DFT results

surface reaction SiH4(ads) + F(ads) → SiH3(ads) + HF(ads) on the Si-terminated (011) surface of MnP-type RhSi (lattice parameters b < a < c) by harmonic transition-state theory on optB88-vdW//rev-vdW-DF2 (remark: the same calculation in rev-vdW-DF2 missed its lab check on barriers; only an estimate, as no saddle converged) → log10 of the forward reaction rate per site in s⁻¹ at unit coverages and 200 °C 1.0, log10 of the forward reaction rate per site in s⁻¹ at unit coverages and 300 °C 3.0, log10 of the forward reaction rate per site in s⁻¹ at unit coverages and 400 °C 4.3, base-10 logarithm of the per-site reverse rate constant in s⁻¹ at 300 °C and unit coverages 8.6
loss of one H atom from adsorbed CH3CH(CH2)OH to the Ir(111) surface, leaving CH2CH(CH2)OH* and H* by harmonic transition-state theory on r2SCAN+rVV10//rev-vdW-DF2 (remark: the same calculation in rev-vdW-DF2 missed its lab check on barriers) → log10 k_fwd (s⁻¹) at 200 °C 8.4, log10 k_fwd (s⁻¹) at 300 °C 9.1, log10 k_fwd (s⁻¹) at 400 °C 9.6, base-10 logarithm of the per-site reverse rate constant in s⁻¹ at 300 °C and unit coverages 5.0
CH2CCHC* + O* → CHCCHC* + OH* on Ru(0001) by harmonic transition-state theory on r2SCAN+rVV10//rev-vdW-DF2 (remark: the same calculation in rev-vdW-DF2 missed its lab check on barriers) → log10 of the forward reaction rate per site in s⁻¹ at unit coverages and 200 °C -2.4, log10 of the forward reaction rate per site in s⁻¹ at unit coverages and 300 °C 0.4, log10 of the forward reaction rate per site in s⁻¹ at unit coverages and 400 °C 2.3, base-10 logarithm of the per-site reverse rate constant in s⁻¹ at 300 °C and unit coverages 3.5
the reaction ScCl3* + AlCl2* → AlCl3* + ScCl2* on Al/Sc-terminated Al3Sc(111) by harmonic transition-state theory on optB88-vdW//rev-vdW-DF2 (remark: the same calculation in rev-vdW-DF2 missed its lab check on barriers; the barrier may be too low, as DFT didn't follow the whole path) → log10 of the forward reaction rate per site in s⁻¹ at unit coverages and 200 °C 3.6, log10 of the forward reaction rate per site in s⁻¹ at unit coverages and 300 °C 5.3, log10 of the forward reaction rate per site in s⁻¹ at unit coverages and 400 °C 6.6, base-10 logarithm of the per-site reverse rate constant in s⁻¹ at 300 °C and unit coverages 13.1
Ni(C2H5)Cl* → Ni(C2H4)Cl* + H* on Al/Ni-terminated NiAl(110) by harmonic transition-state theory on optB88-vdW//rev-vdW-DF2 (remark: the same calculation in rev-vdW-DF2 missed its lab check on barriers; the barrier may be too low, as DFT didn't follow the whole path) → log10 k_fwd (s⁻¹) at 200 °C 8.0, log10 k_fwd (s⁻¹) at 300 °C 8.8, log10 k_fwd (s⁻¹) at 400 °C 9.4, base-10 logarithm of the per-site reverse rate constant in s⁻¹ at 300 °C and unit coverages 7.1
reaction CoCp(CO)2* + H* → Co(CO)2* + CpH* on Si-terminated CoSi2(111) by harmonic transition-state theory on r2SCAN+rVV10//rev-vdW-DF2 (remark: the same calculation in rev-vdW-DF2 missed its lab check on barriers; DFT didn't follow the whole path) → log10 of the forward reaction rate per site in s⁻¹ at unit coverages and 200 °C -3.0, log10 of the forward reaction rate per site in s⁻¹ at unit coverages and 300 °C -0.2, log10 of the forward reaction rate per site in s⁻¹ at unit coverages and 400 °C 1.8, base-10 logarithm of the per-site reverse rate constant in s⁻¹ at 300 °C and unit coverages -8.4
the reaction PtCl2(CO)2* + H* → PtCl(CO)2* + HCl* on Si-terminated PtSi(011) (axes b < a < c) by harmonic transition-state theory on r2SCAN+rVV10//rev-vdW-DF2 (remark: the same calculation in rev-vdW-DF2 missed its lab check on barriers; a pose with a barely broken bond is lower; further bonds break past the saddle) → log10 of the forward reaction rate per site in s⁻¹ at unit coverages and 200 °C 3.9, log10 of the forward reaction rate per site in s⁻¹ at unit coverages and 300 °C 5.5, log10 of the forward reaction rate per site in s⁻¹ at unit coverages and 400 °C 6.7
the reaction Mo(N(CH3)2)2(NH2)* → Mo(N(CH3)2)(NH2)* + N(CH3)2* on Mo/N-terminated β-Mo2N(001) by harmonic transition-state theory on RPBE//rev-vdW-DF2 → log10 k_fwd (s⁻¹) at 200 °C -1.3, log10 k_fwd (s⁻¹) at 300 °C 0.9, log10 k_fwd (s⁻¹) at 400 °C 2.4, base-10 logarithm of the per-site reverse rate constant in s⁻¹ at 300 °C and unit coverages 3.9
scission of surface-bound CHCO into surface-bound CH and CO on Mo(321) by harmonic transition-state theory on r2SCAN+rVV10//rev-vdW-DF2 (remark: the same calculation in rev-vdW-DF2 missed its lab check on barriers; the saddle has no imaginary mode on a rigid slab) → log10 k_fwd (s⁻¹) at 200 °C 4.0, log10 k_fwd (s⁻¹) at 300 °C 5.7, log10 k_fwd (s⁻¹) at 400 °C 6.8, base-10 logarithm of the per-site reverse rate constant in s⁻¹ at 300 °C and unit coverages 3.6
the reaction MoO2I* → MoO2* + I* on Si-terminated tetragonal MoSi2(112) by harmonic transition-state theory on r2SCAN+rVV10//rev-vdW-DF2 (remark: the same calculation in rev-vdW-DF2 missed its lab check on barriers; the surface itself rearranges) → log10 k_fwd (s⁻¹) at 200 °C 11.4, log10 k_fwd (s⁻¹) at 300 °C 11.6, log10 k_fwd (s⁻¹) at 400 °C 11.7, base-10 logarithm of the per-site reverse rate constant in s⁻¹ at 300 °C and unit coverages 9.6
dissociation step Al(CH3CH(CH2)CH3)Cl2_ads → Al(CH3CH(CH2)CH3)Cl_ads + Cl_ads at the Al-terminated (110) facet of Al3Ta by harmonic transition-state theory on optB88-vdW//rev-vdW-DF2 (remark: the same calculation in rev-vdW-DF2 missed its lab check on barriers) → log10 k_fwd (s⁻¹) at 200 °C 7.7, log10 k_fwd (s⁻¹) at 300 °C 8.7, log10 k_fwd (s⁻¹) at 400 °C 9.4, base-10 logarithm of the per-site reverse rate constant in s⁻¹ at 300 °C and unit coverages 12.2, reactive sticking coefficient at 300 °C (log10) 0.0
the reaction SiH2N(CH3)2* → N(CH3)2* + SiH2* on Si-terminated HfSi(210) (axes b < c < a) by harmonic transition-state theory on RPBE//rev-vdW-DF2 → log10 k_fwd (s⁻¹) at 200 °C 5.8, log10 k_fwd (s⁻¹) at 300 °C 7.2, log10 k_fwd (s⁻¹) at 400 °C 8.1, base-10 logarithm of the per-site reverse rate constant in s⁻¹ at 300 °C and unit coverages 7.0
the reaction TiCpCl3* → TiCpCl2* + Cl* on Si-terminated C54-TiSi2(111) by harmonic transition-state theory on optB88-vdW//rev-vdW-DF2 (remark: the same calculation in rev-vdW-DF2 missed its lab check on barriers) → log10 k_fwd (s⁻¹) at 200 °C 6.3, log10 k_fwd (s⁻¹) at 300 °C 7.3, log10 k_fwd (s⁻¹) at 400 °C 7.9, base-10 logarithm of the per-site reverse rate constant in s⁻¹ at 300 °C and unit coverages 5.9, reactive sticking coefficient at 300 °C (log10) -3.9
reaction CN* → C* + N* on Al-terminated θ-CuAl2(001) by harmonic transition-state theory on r2SCAN+rVV10//rev-vdW-DF2 (remark: the same calculation in rev-vdW-DF2 missed its lab check on barriers; the surface itself rearranges) → log10 k_fwd (s⁻¹) at 200 °C -4.6, log10 k_fwd (s⁻¹) at 300 °C -1.7, log10 k_fwd (s⁻¹) at 400 °C 0.4, base-10 logarithm of the per-site reverse rate constant in s⁻¹ at 300 °C and unit coverages -6.6
the reaction AlHI2* → AlI2* + H* on Al-terminated γ-TiAl(110) by harmonic transition-state theory on optB88-vdW//rev-vdW-DF2 (remark: the same calculation in rev-vdW-DF2 missed its lab check on barriers) → log10 k_fwd (s⁻¹) at 200 °C 11.4, log10 k_fwd (s⁻¹) at 300 °C 11.7, log10 k_fwd (s⁻¹) at 400 °C 11.9, base-10 logarithm of the per-site reverse rate constant in s⁻¹ at 300 °C and unit coverages 7.8, reactive sticking coefficient at 300 °C (log10) 0.0
CHCHCHO* + O* → CHCHCO* + OH* on Cu(111) by harmonic transition-state theory on optB88-vdW//rev-vdW-DF2 (remark: the same calculation in rev-vdW-DF2 missed its lab check on barriers) → log10 of the forward reaction rate per site in s⁻¹ at unit coverages and 200 °C 0.8, log10 of the forward reaction rate per site in s⁻¹ at unit coverages and 300 °C 2.9, log10 of the forward reaction rate per site in s⁻¹ at unit coverages and 400 °C 4.4, base-10 logarithm of the per-site reverse rate constant in s⁻¹ at 300 °C and unit coverages 1.7
the reaction SiBrCl2* → SiBrCl* + Cl* on Si-terminated NbSi2(10-12) by harmonic transition-state theory on optB88-vdW//rev-vdW-DF2 (remark: the same calculation in rev-vdW-DF2 missed its lab check on barriers) → log10 k_fwd (s⁻¹) at 200 °C 9.9, log10 k_fwd (s⁻¹) at 300 °C 10.3, log10 k_fwd (s⁻¹) at 400 °C 10.6, base-10 logarithm of the per-site reverse rate constant in s⁻¹ at 300 °C and unit coverages 8.2
reaction RhCp(CO)2* → Rh(cyclo[CCHCHCHCH])(CO)2* + H* on Rh(111) by harmonic transition-state theory on rev-vdW-DF2 (remark: this method missed its lab check on barriers; it probably has a faster way to split) → log10 k_fwd (s⁻¹) at 200 °C 8.7, log10 k_fwd (s⁻¹) at 300 °C 9.4, log10 k_fwd (s⁻¹) at 400 °C 9.8, reactive sticking coefficient at 300 °C (log10) 0.0
the reaction NH* → H* + N* on Co(0001) by harmonic transition-state theory on r2SCAN+rVV10//rev-vdW-DF2 (remark: the same calculation in rev-vdW-DF2 missed its lab check on barriers) → log10 k_fwd (s⁻¹) at 200 °C -1.3, log10 k_fwd (s⁻¹) at 300 °C 1.3, log10 k_fwd (s⁻¹) at 400 °C 3.1, base-10 logarithm of the per-site reverse rate constant in s⁻¹ at 300 °C and unit coverages 3.9
cleavage of hydrogen from surface-bound CH3CH2CH3, with CH3CHCH3 and H both staying adsorbed, on NiSi2(111) terminated by silicon by harmonic transition-state theory on RPBE//rev-vdW-DF2 (remark: the reactant is unbound in this method, so this means little) → log10 k_fwd (s⁻¹) at 200 °C -5.6, log10 k_fwd (s⁻¹) at 300 °C -2.5, log10 k_fwd (s⁻¹) at 400 °C -0.4
surface step TiCl* + H* → Ti* + HCl* on TiN(100) terminated by both N and Ti by harmonic transition-state theory on RPBE//rev-vdW-DF2 (remark: the saddle is only one stage's, and another may be higher; freeing the products takes more than this barrier; DFT didn't follow the whole path; a reactant or product has no intact minimum) → log10 of the forward reaction rate per site in s⁻¹ at unit coverages and 200 °C -7.6, log10 of the forward reaction rate per site in s⁻¹ at unit coverages and 300 °C -3.8, log10 of the forward reaction rate per site in s⁻¹ at unit coverages and 400 °C -1.1
loss of one H atom from adsorbed NHNH to the W(110) surface, leaving NHN* and H* by harmonic transition-state theory on RPBE//rev-vdW-DF2 → log10 k_fwd (s⁻¹) at 200 °C 2.6, log10 k_fwd (s⁻¹) at 300 °C 4.5, log10 k_fwd (s⁻¹) at 400 °C 5.8, base-10 logarithm of the per-site reverse rate constant in s⁻¹ at 300 °C and unit coverages -1.0, reactive sticking coefficient at 300 °C (log10) 0.0
the reaction Ta(CH3)3(NH2)Cl2* + H* → Ta(CH3)2(NH2)Cl2* + CH4* on N-terminated ε-TaN(10-11) by harmonic transition-state theory on RPBE//rev-vdW-DF2 (remark: a bond is so stretched that an adsorbate may be little more than its pieces; a pose with a barely broken bond is lower; the barrier may be far too high, as the path may not begin at the reactant's lowest pose; the path may not begin at the reactant's pose) → log10 of the forward reaction rate per site in s⁻¹ at unit coverages and 200 °C -0.9, log10 of the forward reaction rate per site in s⁻¹ at unit coverages and 300 °C 1.6, log10 of the forward reaction rate per site in s⁻¹ at unit coverages and 400 °C 3.4
the reaction Ni(cyclo[C(CHCH3)CHCHCHCH])* → Ni* + cyclo[C(CHCH3)CHCHCHCH]* on Ni-terminated δ-Ni2Si(100) (axes b < a < c) by harmonic transition-state theory on rev-vdW-DF2 (remark: this method missed its lab check on barriers) → log10 k_fwd (s⁻¹) at 200 °C 3.2, log10 k_fwd (s⁻¹) at 300 °C 4.9, log10 k_fwd (s⁻¹) at 400 °C 6.2, base-10 logarithm of the per-site reverse rate constant in s⁻¹ at 300 °C and unit coverages 9.1
Mo(CO)6* → Mo(CO)5* + CO* on Si-terminated Mo3Si(110) by harmonic transition-state theory on RPBE//rev-vdW-DF2 (remark: the reactant is unbound in this method, so this means little) → log10 k_fwd (s⁻¹) at 200 °C -5.4, log10 k_fwd (s⁻¹) at 300 °C -2.4, log10 k_fwd (s⁻¹) at 400 °C -0.3
the reaction CO2* → CO* + O* on Al-terminated Al3Ti(110) by harmonic transition-state theory on optB88-vdW//rev-vdW-DF2 (remark: the same calculation in rev-vdW-DF2 missed its lab check on barriers) → log10 k_fwd (s⁻¹) at 200 °C 12.8, log10 k_fwd (s⁻¹) at 300 °C 12.9, log10 k_fwd (s⁻¹) at 400 °C 13.0, base-10 logarithm of the per-site reverse rate constant in s⁻¹ at 300 °C and unit coverages -2.1, reactive sticking coefficient at 300 °C (log10) 0.0
the reaction Ru(acac)(CO)2* → Ru(acac)(CO)* + CO* on Ru/Si-terminated CsCl-type RuSi(110), acac: acetylacetonate by harmonic transition-state theory on RPBE//rev-vdW-DF2 → log10 k_fwd (s⁻¹) at 200 °C 13.0, log10 k_fwd (s⁻¹) at 300 °C 13.1, log10 k_fwd (s⁻¹) at 400 °C 13.1, base-10 logarithm of the per-site reverse rate constant in s⁻¹ at 300 °C and unit coverages 10.1
MoO(OH)Cl2* → MoOCl2* + OH* on Si-terminated Mo5Si3(110) by harmonic transition-state theory on RPBE//rev-vdW-DF2 (remark: a bond is so stretched that an adsorbate may be little more than its pieces; the barrier may be far too high, as the path may not begin at the reactant's lowest pose; no saddle, as the path falls straight to the products) → log10 k_fwd (s⁻¹) at 200 °C 5.0, log10 k_fwd (s⁻¹) at 300 °C 6.2, log10 k_fwd (s⁻¹) at 400 °C 7.1
H transfer from adsorbed SiHOC(CH3)(CHC(CH3)(O)) to the Si-terminated IrSi(011) surface (lattice constants b < a < c) to give SiOC(CH3)(CHC(CH3)(O))* and H* by harmonic transition-state theory on RPBE//rev-vdW-DF2 → log10 k_fwd (s⁻¹) at 200 °C 6.6, log10 k_fwd (s⁻¹) at 300 °C 7.8, log10 k_fwd (s⁻¹) at 400 °C 8.6, base-10 logarithm of the per-site reverse rate constant in s⁻¹ at 300 °C and unit coverages 11.2
the reaction cyclo[C(CCH)CCHCHCH]* → cyclo[C(C)CCHCHCH]* + CH* on Ni/Si-terminated NiSi(111) by harmonic transition-state theory on r2SCAN+rVV10//rev-vdW-DF2 (remark: the same calculation in rev-vdW-DF2 missed its lab check on barriers; a much lower path may exist) → log10 k_fwd (s⁻¹) at 200 °C -9.2, log10 k_fwd (s⁻¹) at 300 °C -5.3, log10 k_fwd (s⁻¹) at 400 °C -2.6